PBE+D3(BJ) run on Pd1 S6 W1 Zr1 (space group Cm) finished: formation energy = -0.87 eV per atom
DFT-PBEsol run on NaAlSi (space group P4/nmm), neutral Si vacancy, under +0.75% of biaxial strain in the (001) plane, 24-atom cell, from the pure elements finished: formation energy = 1.18 eV